{"compound": "Li3Nb4O12", "space_group": "#1", "method": "r2SCAN meta-GGA", "remark": "has imaginary modes; may be too low, without LO-TO splitting", "phonon cutoff frequency [1/cm]": 924}
{"compound": "zinc chromate (ZnCrO4)", "space_group": "#63", "method": "r2SCAN meta-GGA", "phonon cutoff frequency [1/cm]": 1025, "frequency of the uppermost LO branch as q → 0 [1/cm]": 1025, "average phonon frequency [1/cm]": 403, "equivalent Debye temperature for the first phonon frequency moment [K]": 772, "largest gap in the phonon spectrum [1/cm]": 295, "E_ZPE [meV/atom]": 74.9}
{"compound": "RbHoO2", "space_group": "R-3m", "method": "r2SCAN meta-GGA", "phonon cutoff frequency [1/cm]": 518, "frequency of the uppermost LO branch as q → 0 [1/cm]": 505, "average phonon frequency [1/cm]": 241, "equivalent Debye temperature for the first phonon frequency moment [K]": 462, "largest gap in the phonon spectrum [1/cm]": 33, "E_ZPE [meV/atom]": 44.8}
{"compound": "lithium tellurate (Li2TeO4)", "space_group": "#91", "method": "r2SCAN meta-GGA", "phonon cutoff frequency [1/cm]": 820, "frequency of the uppermost LO branch as q → 0 [1/cm]": 820, "average phonon frequency [1/cm]": 407, "equivalent Debye temperature for the first phonon frequency moment [K]": 781, "largest gap in the phonon spectrum [1/cm]": 34, "E_ZPE [meV/atom]": 75.7}
{"compound": "BaYCuSe3", "space_group": "Cmcm", "method": "r2SCAN+rVV10", "phonon cutoff frequency [1/cm]": 244, "frequency of the uppermost LO branch as q → 0 [1/cm]": 244, "average phonon frequency [1/cm]": 127, "equivalent Debye temperature for the first phonon frequency moment [K]": 244, "largest gap in the phonon spectrum [1/cm]": 0, "E_ZPE [meV/atom]": 23.7}
{"compound": "CaLaAuTe3", "space_group": "#63", "method": "r2SCAN+rVV10", "phonon cutoff frequency [1/cm]": 185, "frequency of the uppermost LO branch as q → 0 [1/cm]": 185, "average phonon frequency [1/cm]": 95, "equivalent Debye temperature for the first phonon frequency moment [K]": 183, "largest gap in the phonon spectrum [1/cm]": 0, "E_ZPE [meV/atom]": 17.7}
{"compound": "C6H14Cl4N4", "space_group": "#58", "method": "r2SCAN+rVV10", "phonon cutoff frequency [1/cm]": 3207, "average phonon frequency [1/cm]": 1164, "equivalent Debye temperature for the first phonon frequency moment [K]": 2232, "largest gap in the phonon spectrum [1/cm]": 977, "E_ZPE [meV/atom]": 216.4, "specific isochoric heat capacity c_v at T = 298 K [J g⁻¹ K⁻¹]": 0.968}
{"compound": "Ti7NbN8", "space_group": "#225", "method": "r2SCAN meta-GGA", "phonon cutoff frequency [1/cm]": 631, "average phonon frequency [1/cm]": 379, "equivalent Debye temperature for the first phonon frequency moment [K]": 728, "largest gap in the phonon spectrum [1/cm]": 202, "E_ZPE [meV/atom]": 70.6, "specific isochoric heat capacity c_v at T = 298 K [J g⁻¹ K⁻¹]": 0.552}
{"compound": "2H delafossite silver cobalt oxide", "method": "r2SCAN+U", "phonon cutoff frequency [1/cm]": 711, "frequency of the uppermost LO branch as q → 0 [1/cm]": 711, "average phonon frequency [1/cm]": 390, "equivalent Debye temperature for the first phonon frequency moment [K]": 747, "largest gap in the phonon spectrum [1/cm]": 34, "E_ZPE [meV/atom]": 72.4}
{"compound": "Rb2Se2O7", "space_group": "#15", "method": "r2SCAN meta-GGA", "phonon cutoff frequency [1/cm]": 986, "frequency of the uppermost LO branch as q → 0 [1/cm]": 986, "average phonon frequency [1/cm]": 341, "equivalent Debye temperature for the first phonon frequency moment [K]": 654, "largest gap in the phonon spectrum [1/cm]": 210, "E_ZPE [meV/atom]": 63.4}
{"compound": "Zr5Sn3Si", "space_group": "P63/mcm", "method": "r2SCAN meta-GGA", "phonon cutoff frequency [1/cm]": 368, "average phonon frequency [1/cm]": 167, "equivalent Debye temperature for the first phonon frequency moment [K]": 320, "largest gap in the phonon spectrum [1/cm]": 64, "E_ZPE [meV/atom]": 31.0, "specific isochoric heat capacity c_v at T = 298 K [J g⁻¹ K⁻¹]": 0.251}
{"compound": "CaPdIrO6", "space_group": "#163", "method": "r2SCAN meta-GGA", "phonon cutoff frequency [1/cm]": 701, "average phonon frequency [1/cm]": 378, "equivalent Debye temperature for the first phonon frequency moment [K]": 724, "largest gap in the phonon spectrum [1/cm]": 140, "E_ZPE [meV/atom]": 70.2, "specific isochoric heat capacity c_v at T = 298 K [J g⁻¹ K⁻¹]": 0.384}
{"compound": "PbFeO(BO3)", "space_group": "#62", "method": "r2SCAN+U", "phonon cutoff frequency [1/cm]": 1301, "average phonon frequency [1/cm]": 441, "equivalent Debye temperature for the first phonon frequency moment [K]": 846, "largest gap in the phonon spectrum [1/cm]": 255, "E_ZPE [meV/atom]": 82.1, "specific isochoric heat capacity c_v at T = 298 K [J g⁻¹ K⁻¹]": 0.360}
{"compound": "molybdenum ditelluride (MoTe2)", "space_group": "#187", "method": "r2SCAN+rVV10", "phonon cutoff frequency [1/cm]": 294, "average phonon frequency [1/cm]": 159, "equivalent Debye temperature for the first phonon frequency moment [K]": 304, "largest gap in the phonon spectrum [1/cm]": 52, "E_ZPE [meV/atom]": 29.5, "specific isochoric heat capacity c_v at T = 298 K [J g⁻¹ K⁻¹]": 0.201}
{"compound": "BaPtF", "space_group": "R-3m", "method": "r2SCAN meta-GGA", "phonon cutoff frequency [1/cm]": 327, "frequency of the uppermost LO branch as q → 0 [1/cm]": 327, "average phonon frequency [1/cm]": 136, "equivalent Debye temperature for the first phonon frequency moment [K]": 260, "largest gap in the phonon spectrum [1/cm]": 0, "E_ZPE [meV/atom]": 25.2}
{"compound": "SrCaIn4O8", "space_group": "#160", "method": "r2SCAN meta-GGA", "phonon cutoff frequency [1/cm]": 633, "frequency of the uppermost LO branch as q → 0 [1/cm]": 633, "average phonon frequency [1/cm]": 304, "equivalent Debye temperature for the first phonon frequency moment [K]": 583, "largest gap in the phonon spectrum [1/cm]": 24, "E_ZPE [meV/atom]": 56.6}